When the (101) surface plane of tetragonal LaSbTe (P4/nmm) (film thickness 7.9 Å) is calculated with LDA, the electron affinity is 4.94 eV. We ran PBEsol on the (001) surface plane of cristobalite-type germanium dioxide (P41212) (film thickness 5.5 Å) and found that its electron affinity is 6.04 eV.